antiparallel bilayer of GaSe-type AlTe sliding from AbbA BaaB to AbbA CbbC stacking, sites labeled bottom to top, uppercase for anions and lowercase for cations | optB86b-vdW (remark: not checked against measurements) | lattice const. (fixed to the 1L value): 4.080 Å
(10-10) surface of GaN with one NH2 group bonded to each outermost gallium and one hydrogen atom to each outermost nitrogen, band of the antisymmetric Ga-N stretch of NH bonded to three Ga (mixed with the Ga-N stretch of NH2 bonded to Ga; 11 modes per cell), simulation cell of 1.0 nm² | r2SCAN+rVV10 (remark: less sure, as it couples to atoms that were held) | intensity-weighted band center in the harmonic approximation: 589 cm⁻¹ | harmonic frequency with H replaced by D: 555 cm⁻¹
monoclinic HfO2 (space group P21/c), Lu on Hf's site, charge +1, spin 1, about C1 symmetry, nucleus: O with 2 Hf at 2.10 to 2.27 Å and 1 Lu at 2.25 Å, 2.82 Å from the atom with the most spin | r2SCAN on HSE06 geometries (remark: a lower, rearranged state exists; in a test radical the isotropic part was over 25% off the all-electron value) | isotropic ¹⁷O hyperfine constant A_iso: -41.0 MHz | anisotropic ¹⁷O hyperfine coupling constant b (A∥ = a + 2b): -45.8 MHz
amorphous oxide with a metal composition of In:Ga:Zn = 5:1:6, O atom (bonded to 2 In and 2 Zn; 3.10 Å from the defect) at interstitial H (charge -1; as H on metal; nearest metals Zn at 1.7 Å, In at 1.9 Å, Zn at 2.2 Å, Zn at 3.3 Å and In at 3.5 Å) | r²SCAN (remark: such values missed their lab check; a learned potential made the glass; usually not the lowest form at this charge; the sign means little, as η is near 1) | ¹⁷O NMR quadrupolar coupling parameter C_Q: -2.82 MHz | quadrupole asymmetry parameter η: 0.96
iridium (space group Fm-3m), free-standing wire, 0.81 nm across and running along [111],, 24-atom repeat unit | r²SCAN (remark: magnetic here, unlike the bulk, perhaps spuriously; functionals differ widely on its moments; another spin state competes) | net magnetic moment per 24-atom cell (sum of atomic moments): 0.02 μB
Si vacancy near the Si2N2O/Si(001) interface, site coordinated to 4 Si in the Si layer, 2.3 Å from interface 1, Fermi level at the top of the Si valence band, with respect to elemental Si | HSE (remark: one site in one model; a nearby site is lower; a lower state of another sort isn't counted; not checked against measurements) | formation energy, charge state -1: 4.61 eV
bixbyite scandium oxide, iron substituting for scandium (FeSc), Wyckoff 8a site, 6-fold coordinated by O, mean neighbour distance 2.12 Å | r2SCAN with HSE06 band edges (remark: less sure for a partly filled d or f shell; a charge may not be stable; the host's gap may be too narrow; this method missed its lab check) | (2+/+) CTL above the VBM: 1.23 eV | (2+/+) CTL below the CBM: 4.46 eV | (+/0) CTL above the VBM: 1.42 eV | (+/0) CTL below the CBM: 4.27 eV
aqueous cleavage of the Si-Si bond of Si(OH)3-SiH2CH3 (a cluster model of carbon-doped silicon) by HF, associative attack at 1 molar etchant, with 3 more water molecules included explicitly | PBE0-D3(BJ)/SMD//B3LYP-D4 (remark: this method missed its lab check) | G_rel of the reactant complex (RC) at 25 °C, with the infinitely separated reactants set to zero: 14.1 kJ/mol | free energy of the Si–F bond-forming transition state TS1 relative to the isolated reactants at 25 °C: 60.0 kJ/mol | ΔG_IM relative to the sum of the isolated reactants (adduct intermediate, T = 25 °C): 53.1 kJ/mol | G(TS2) − G(separated reactants) for Si–Si breaking with 3 H transfers at 25 °C: 103.0 kJ/mol | relative Gibbs energy of the post-reaction complex (25 °C, separated reactants as zero): -99.2 kJ/mol
reaction AlCl2I* → AlClI* + Cl* on Al-terminated D023-ZrAl3(110) | optB88-vdW//rev-vdW-DF2 (remark: this method puts whole depositions too far uphill) | reaction energy with each species adsorbed separately: -0.05 eV
diffusion of the pair of substitutional Cl and a vacancy on Al sites along the coincidence interface of Al-terminated θ-CuAl2(001) with O-terminated α-quartz SiO2(0001), matched at 3:5 surface cells, rotated by 15°, SiO2 strained by 3.5% and -0.4% | GGA-PBEsol (remark: the same calculation in r2SCAN missed its lab check; an idealized interface) | migration energy along [010]: 2.80 eV | migration energy along [-100]: 2.80 eV | minimum migration barrier over directions, relative to the bulk value: 1.65 eV | migration barrier in the easiest direction minus the bulk's, plus the segregation energy: -1.38 eV
titanium disilicide (space group Fddd), Mg randomly substituted for Ti, 19% of Ti sites, equivalent to 6.2 per 100 total lattice sites | LDA on PBEsol geometries | density of states at the Fermi level: 0.40 states/(eV atom)
C (space group Fd-3m), Ga on C's site, charge 0, spin 1/2, about C3v symmetry, nucleus: C with 4 C at 1.53 to 1.54 Å, 3.72 Å from the atom with the most spin, mean of 3 alike | HSE | ¹³C isotropic hyperfine parameter a_iso: 3.66 MHz | anisotropic ¹³C HFC A_aniso (A∥ = A_iso + 2A_aniso): 1.51 MHz | local spin population from Voronoi analysis: 0.009 electrons | s-orbital spin population in the atom's PAW sphere: 0.001 electrons | net p-electron spin within the atom's projector augmented-wave sphere: 0.006 electrons
N on O's site near the interface of amorphous Al2O3 on amorphous InGaZnO4, 6.6 Å into the amorphous InGaZnO4 from interface 2, at a site bonded to 2 Ga + 1 In + 1 Zn | HISS (remark: one site in one model; a metastable level in HSE06; includes a wider rearrangement of the stack; not converged with the cell's size; its depth differs with its charge; the same calculation in HSE06 missed its lab check) | (+1/0) charge transition level above the VBM of amorphous InGaZnO4: 2.46 eV
amorphous oxide with a metal composition of In:Ga:Zn = 3:2:1, In atom (bonded to 7 O; to 6 O without the defect; 2.65 Å from the defect) at interstitial H (charge +1; as a hydroxyl; nearest metals In at 2.6 Å, In at 2.7 Å, In at 2.7 Å, Ga at 2.8 Å and In at 3.0 Å) | HSE06 on r2SCAN geometries (remark: such values missed their lab check, which had only other elements; a learned potential made the glass; the sign means little, as η is near 1) | ¹¹⁵In nuclear quadrupole coupling constant (C_Q): 293 MHz
TaN (space group P-6m2), P migration by the interstitial mechanism, at rest P takes a site of N and pushes that atom out | r2SCAN+rVV10 on rescaled r2SCAN geometries (remark: not checked against measurements; the small cell strains the interstitial, raising its energy; the small cell strains the saddle, raising its energy; a lower path may have been missed) | diffusion barrier in the (001) plane without zero-point correction: 3.88 eV | ZPE-corrected (001) in-plane migration barrier (ZPE from r2SCAN): 3.86 eV
Si3H8 adsorbed on Si-terminated tetragonal MoSi2(112) precovered with 1.8 C6H6 per nm², A = 1.65 nm² | RPBE//rev-vdW-DF2 (remark: the same calculation in rev-vdW-DF2 missed its lab check on clean surfaces) | surface binding energy of the adsorbate, E_b (negative if bound): 0.38 eV
β-Si3N4 (space group P63/m), Pb on Si's site, charge -1, spin 1/2, about Cs symmetry, nucleus: Si with 4 N at 1.66 to 1.76 Å, 3.22 Å from the atom with the most spin, mean of 2 alike | HSE (remark: this charge is never the stable one; the isotropic part lacks core polarization) | ²⁹Si a_iso: 4.43 MHz | anisotropic part b of the silicon-29 hyperfine interaction (where A∥ = a + 2b): -1.16 MHz
substitutional P on the Ni site at the coincidence-site interface of Si-terminated NiSi2(111) and Ta-terminated WC-structured TaN(0001), areal solute density 1/0.88 nm⁻², commensurate 7:12 surface cells, θ = 10.9°, ε(TaN) = -1%, -1% | GGA-PBEsol (remark: not checked against measurements; an idealized interface, with no sites tried inside the TaN; the solute relaxes over 1 Å off that site) | solute segregation energy to the energetically preferred site from a substitutional site in bulk NiSi2 (negative if bound): -1.46 eV
O-site F in amorphous Ga-Zn mixed oxide ([Ga]:[Zn] = 2:1), site average | r²SCAN (remark: a learned potential made the glass; not checked against measurements) | (+/-) CTL below the CBM: -0.49 eV
an O vacancy near the interface of HfO2 on Si(001), 2.7 Å into the amorphous HfO2 from interface 1, the upper (001) face of Si against HfO2 | r²SCAN (remark: one site in one model; one charge is only metastable; the same calculation in HSE06 missed its lab check) | (+1/0) charge transition level above the Si VBM: 1.06 eV
gaseous TiMeCl2, name: dichloro(methyl)titanium | binary-encounter-Bethe (BEB) theory on Hartree-Fock orbitals with an ωB97M-V threshold (remark: not checked against measurements) | total electron-impact ionization cross section at 10 eV: 0.0824 Å²
amorphous indium-zinc oxide (1:5 In:Zn), O atom (neighbours Zn at 1.95 Å (which has 4 O), Zn at 1.96 Å (4 O), Zn at 2.15 Å (4 O), In at 2.18 Å (6 O); 2.9 Å from the defect) at an O vacancy holding one H (charge +1; as H on metal; the missing O was bonded to 2 In and 2 Zn; nearest metals Zn at 2.0 Å, Zn at 2.0 Å, In at 2.2 Å, In at 2.9 Å and Zn at 3.2 Å) | LAK ΔSCF on r2SCAN geometries (remark: not checked against measurements; a learned potential made the glass; without the cell's charged background, about 0.2 eV higher per unit of positive charge) | core-electron binding energy shift ΔCEBE of O 1s from the O mean in the defect-free film: 0.05 eV
amorphous oxide with a metal composition of In:Ga:Zn = 2:3:1, O atom (of a hydroxyl; neighbours In at 2.14 Å (which has 5 O), In at 2.37 Å (6 O), In at 2.43 Å (5 O); H at 0.986 Å; 0.99 Å from the defect) at interstitial H (charge +1; as a hydroxyl; nearest metals In at 2.5 Å, In at 2.6 Å, In at 2.8 Å, In at 2.9 Å and Ga at 3.1 Å), smeared by 1 eV, energy axis anchored to the peak position measured for ZnO | r2SCAN with half a core hole (remark: not checked against measurements; a learned potential made the glass) | O K-edge absorption cross section at the 1st of 2 peaks: 0.82 Mb | absolute height of the 2nd of 2 peaks in the oxygen K-edge absorption spectrum: 1.55 Mb
silanol-terminated SiO2 (α-cristobalite, (101) face) with 4.9 single ≡Si–OH sites per nm², C atom (in C5HCuF6O2; bonded to 3 F and C; one of 2 alike) of the adsorbed product of the step O-H* + Cu(hfac)2 → O-Cu(hfac)* + Hhfac, adsorption density 0.61 nm⁻² | r2SCAN ΔSCF on r2SCAN+rVV10 geometries (remark: not checked against measurements; the product may have lower forms) | C 1s binding energy shift relative to C bonded to 4 H in gas-phase CH4: 7.68 eV | initial-state term of ΔE_B(C 1s) relative to C attached to 4 H in CH4 gas: 8.68 eV | final-state component ΔE_final of the C 1s shift from C bonded to 4 H in CH4 gas: -1.00 eV